First-principles data

* cubic intermetallic NbPt3 (space group Pm-3m): r²SCAN bulk modulus B 269 GPa
* rhombohedral Hg5SSeTe3 (space group R3m): Stillinger-Weber (force field) bulk modulus B 48 GPa
* rhombohedral Li2SiWO6 (space group R3): PBE0+SOC bulk modulus B 107 GPa
* monoclinic MgHfNbC (magnesium hafnium niobium carbide) (space group P2/m): r²SCAN bulk modulus B 110 GPa
* cubic V3IrN (vanadium iridium nitride) (space group Pm-3m): BEEF-vdW bulk modulus B 259 GPa
* CuTi2Sb3 (space group P-4m2), on the lattice of CuTa2Sb3: PET-OMAD-S (machine-learned potential) bulk modulus B 95 GPa
* TiAg (space group I41/amd): PET-OMat-S (machine-learned potential) bulk modulus B 103 GPa
* monoclinic intermetallic Pt2CuAl4 (space group C2/m): GGA-PBEsol bulk modulus B 141 GPa